crystal & space group & functional & result \\
\hline
C12H22N4O2 & Fdd2, No. 43 & r²SCAN+rVV10 & mean Bader charge on carbon atoms 0.49 e; mean Bader charge on hydrogen atoms 0.07 e; mean Bader charge on oxygen atoms -1.26 e; mean Bader charge on nitrogen atoms -1.21 e \\
Sc2AgSi3 & Fmmm & DFT-r2SCAN & bare plasma frequency ωpl 2.78 eV; rms electron group velocity at EF 4.18 ×10⁵ m/s; bulk resistivity × electron mean free path 28.4 ×10⁻¹⁶ Ω m²; min. plasma freq. 2.60 eV; largest principal value of ωp 2.95 eV; resistivity–mean free path product along the best axis 25.4 ×10⁻¹⁶ Ω m² \\
I6InRb2Sb & R3, No. 146 & r²SCAN+rVV10 & formation energy -0.93 eV per atom \\
FeNi2Si & P4/mmm, No. 123 & DFT-r2SCAN & shortest Fe–Si distance 2.48 Å; NN Ni–Ni separation 2.48 Å \\
Au8Ir & I4/mmm, No. 139 & DFT-r2SCAN & ρλ product along the least favorable axis 10.9 ×10⁻¹⁶ Ω m² \\
S5Sb2Tl4 & Cm, No. 8 & r²SCAN+rVV10 shifted to the HSE06 gap & calculated absorption onset relative to the band gap 0.44 eV; photon energy at which the direct absorption coefficient reaches 10 μm⁻¹ 2.50 eV; optical absorption coefficient for vertical transitions at a wavelength of 589 nm 6.2 per μm; maximum theoretical PV efficiency for a 0.5-micrometer-thick absorber (direct absorption only) 18.8 % \\
EuFKO4S & P-1, No. 2 & DFT-r2SCAN & average volume of potassium atoms by Bader partitioning 19.0 Å³; average volume of europium atoms by Bader partitioning 18.9 Å³; average volume of sulfur atoms by Bader partitioning 3.6 Å³; average volume of oxygen atoms by Bader partitioning 16.2 Å³; average volume of fluorine atoms by Bader partitioning 14.6 Å³ \\
AsSc2 & P-62m, No. 189 & DFT-r2SCAN & ρλ product along the least favorable axis 71.5 ×10⁻¹⁶ Ω m²; spin polarisation of the current 78 % \\